When a surface O atom (bonded to H and 2 Hf; donating an H bond to F; 0.2 Å below the adsorbate-free surface's top heavy atom) beside reacted F2 (split into 2 × F (on Hf)) on OH-terminated m-HfO$_2$(001) (7.6 bridging OH nm⁻²) (surface coverage 0.95 nm⁻²) is calculated with HSE06 ΔSCF on r2SCAN+rVV10 geometries (remark: its lab check passed, but had no case like this; other products may be lower), the binding energy E$_b$ of the oxygen 1s level with respect to the vacuum level of the surface without adsorbates (calibrated to one measured line) is 536.74 eV and the O 1s CLS relative to the substrate component is 1.43 eV.